crystal	space group	method	remark	enthalpy of mixing ΔH_mix from the P21/m end members BiInS₃ and SbInS₃ [meV/atom]
BiSbIn2S6	Pm	WC	doubtful: it includes the strain energy of another functional's geometry	-0.446